{"compound": "Sc4Cu3Ag", "space_group": "P4/mmm", "method": "r²SCAN", "bare intraband plasma frequency ħω_p [eV]": 5.06, "unscreened plasma energy (minimum over polarisation directions) [eV]": 4.92, "energy of the lowest plasmon mode [eV]": 12.45, "localized surface plasmon resonance quality factor −ε_1/ε_2 at 633 nm": 0.45, "solar absorptance of an opaque sample [%]": 40, "luminous transmittance of a 10 nm thick film [%]": 53}